Computed values

r²SCAN shifted to the HSE06 gap predicts that PdRaO₂ (Cmcm) has a refractive index n (λ → ∞) of 2.19, a high-frequency relative permittivity of 4.80, a n(589 nm) of 2.31, a long-wavelength birefringence of 0.291, a 589 nm birefringence of 0.407 and a direct absorption edge (α = 1 μm⁻¹) of 2.71 eV. r²SCAN+rVV10 gives C₅H₈N₁₂O₅ (P1̄) a NN H–N separation of 1.03 Å, a NN O–N separation of 1.22 Å, a NN C–N separation of 1.31 Å, a dNN(N–N) of 1.31 Å and a NN C–O separation of 1.36 Å. r2SCAN predicts that Pu2Te4O11Cl2 (P-1) has an E_f of -1.83 eV per atom. r2SCAN gives Pt₈Ca₂Si (Amm2) an EFG Vzz (Ca) of 1.12 ×10²¹ V/m², an asymmetry parameter of the electric field gradient at Ca of 0.55, a magnitude of the Ca quadrupole coupling constant of 1.10 MHz, a highest pure quadrupole resonance frequency of calcium of 0.229 MHz, an EFG Vzz (Si) of -3.91 ×10²¹ V/m² and an asymmetry parameter of the electric field gradient at Si of 0.72. r2SCAN gives V₃TiS₈ (P6₃mc) a magnetic moment of 0.25 μB per atom. r²SCAN+U predicts that SrMn(SeO4)2 (R-3) has an elastic tensor component C11 of 107 GPa, an elastic tensor component C12 of 48.4 GPa, an elastic tensor component C13 of 37.8 GPa, an elastic tensor component C33 of 71.5 GPa, an elastic tensor component C44 of 34.2 GPa and an elastic tensor component C14 of 10.9 GPa. r²SCAN + SOC gives Cr₄ZnSe₈ (F4̄3m) a local orbital moment on Cr for spin quantisation along the a axis of -0.011 μB. r2SCAN gives CuMnLaP₂ (I4̄m2) a magnetic moment of 0.00 μB per atom. r²SCAN+rVV10 gives Y4Sb3Te (Pmmm) a Te 5s electron count per atom (filled states) of 1.6, a centre of gravity of the occupied Te 5s states with respect to the Fermi energy of -12.64 eV, a Te 5p electron count per atom (filled states) of 4.6 and a centre of gravity of the occupied Te 5p states with respect to the Fermi energy of -4.32 eV. HSE06 predicts that C16H12Cl4N2O2 (C2/c) has a computed bandgap of 2.49 eV. HSE06 gives lutetium titanate (P2₁) a computed minimum direct band gap of 4.72 eV and a computed SOC-corrected band gap of 4.65 eV. r2SCAN gives ordered Ba₀.₅Ca₀.₅Pd₂ (F4̄3m) a K0 of 90 GPa.